Computed values

Crystal & Symmetry & System & Theory & Calculated electronic band gap [eV] \\
\hline
ordered Ge0.5Sn0.5As & R3m & - & DFT (LDA) & 0.0 \\
ordered AlP0.5As0.5 & R3m & lattice fixed to that of Ga2PAs & hybrid DFT (HSE06) & 2.0 \\